## ZnCdSeTe(11-20) slab in R3m, no. 160, 4.3-Å-thick slab
r2SCAN results
electron affinity: 3.32 eV

## Sn3Pb2SrO6, nanosheet
BLYP results
remark: doubtful
ionization energy: 2.48 eV

## ScY in P-6m2, no. 187
PBEsol results
enthalpy of formation: 0.05 eV atom⁻¹

## Sn2Cd2Ni3 in C2/m, no. 12
optB88-vdW results
remark: doubtful: it includes the strain energy of another functional's geometry
enthalpy of formation: -0.01 eV atom⁻¹

## InGaSeTe in P3m1, sheet, 3 layers
HSE06@PBE results
remark: doubtful
ionization energy: 5.55 eV

## NbTa2C3(001) slab in I4/mmm, no. 139, 20.2-Å-thick slab
PBE results
work function Φ: 3.76 eV

## Al6P5N in P31m, no. 157
PET-MAD-S 1.6 (machine-learned potential) results
Voigt–Reuss–Hill shear modulus: 56.11 GPa
modulus of elasticity (Hill average): 140.9 GPa
stiffness matrix element C11: 176.5 GPa
stiffness matrix element C12: 63.98 GPa
stiffness matrix element C13: 45.21 GPa
stiffness matrix element C33: 203.8 GPa

## CuPt-ordered GaInSb2(11-20) slab, 6.6-Å-thick slab
PBE results
near-Fermi-level density of states (DOS, window half-width ≈ 0.2 eV): 0.084 states/eV per atom

## BiSbSTe2 in R3m, sheet, 1 layer
MACE-MPA-0+D3(BJ) (machine-learned potential) results
cleavage energy: 0.41 J m⁻²

## NiCo(11-20) slab in R-3m, no. 166, 7.3-Å-thick slab
LDA results
near-Fermi-level density of states (DOS, window half-width ≈ 0.2 eV): 1.390 states/eV per atom
largest local magnetic moment (spin contribution): 1.838 Bohr magnetons

## Sn4Ge2Se3Te3 in Pm, Bi substituting for Te (site 1 of 3), 1 in 6
r2SCAN+rVV10 results
remark: doubtful: it includes the strain energy of another functional's geometry
substitution energy: 0.87 eV

## Al2Ga4InSb7 in P1, no. 1, neutral aluminum on the antimony site (site 5 of 7), supercell size: 28 atoms
PBEsol results
calculated ε(lowest unoccupied) − ε(highest occupied): 0.000 eV

## GaAlIn3N2As3 in Cm, no. 8
PBE results
enthalpy of formation: -0.14 eV atom⁻¹

## TiHf2S6 in C2/m, no. 12, nanosheet, 2-layer
PBEsol results
ionization energy: 6.25 eV

## A15 Nb3Pt in Pm-3n, neutral Nb-on-Pt antisite, 32-atom cell
PBE results
near-Fermi-level density of states (DOS, window half-width ≈ 0.4 eV): 0.954 states/eV per atom

## TaTiC(11-20) slab in R3m, no. 160, 6.2-Å-thick slab
PBEsol results
mean nearest-neighbor separation: 2.077 angstrom
slab thickness between the outermost nuclei: 4.616 angstrom
shortest interatomic distance: 2.029 angstrom

## moncheite (platinum ditelluride)
optB88-vdW results
remark: doubtful
near-Fermi-level density of states (DOS, window half-width ≈ 0.4 eV): 0.387 states/eV per atom

## CsCl-type TiRu(110) slab, 6.5-Å-thick slab
r2SCAN results
near-Fermi-level density of states (DOS, window half-width ≈ 0.2 eV): 0.660 states/eV per atom

## Ta2YLaO8 in P2, no. 3, tungsten replacing tantalum (site 1 of 2), substitution level 1/4
PBEsol results
net magnetic moment of the simulation cell (spin only): 1 Bohr magnetons
largest local magnetic moment (spin contribution): 0.673 Bohr magnetons

## Cd2Mg2S2TeSe in Cmm2, no. 35
PET-OMAD-S (machine-learned potential) results
mean atomic volume: 26.8 Å³/atom

## ScBi3S2Se2Te2, sheet
HSE06 results
remark: doubtful
ionization energy: 6.38 eV

## body-centered cubic tungsten(111) slab, 7.3-Å-thick slab
PBEsol results
surface energy σ: 4.09 J m⁻²
experimental value: W (Im-3m): mean surface energy = 2.8 J/m² (solid-vapor surface)

## beta-silicon carbide(110) slab, 7.7-Å-thick slab passivated with hydrogen
PBE+D3(BJ) results
ionization energy: 5.12 eV

## Cd6Te4SSe in Cm
vdW-DF results
harmonic mean of the directional hole effective masses: 0.134 m₀
formation energy referenced to the Cm phases of Cd6S5Se and Cd6Te5Se: 10.87 meV/atom